Computed values

ordered YCu₄Al₁.₅Ga₀.₅ (space group P4̄m2) | r²SCAN (remark: doubtful) | extinction coefficient κ (λ = 589 nm): 3.001
Pt8 Ti1 (space group I4/mmm), Au_Ti, doped with 20% gold | HSE | electronic density of states near the Fermi level (within about 0.4 eV): 0.736 states/eV per atom